InSb, chlorine incorporated on the antimony sublattice; DD-RSH-CAM (remark: this charge state isn't settled); shortest Cl–In bond length, q = 0: 2.65 angstrom; distance of the Cl atom from the lattice site, charge 0: 1.09 angstrom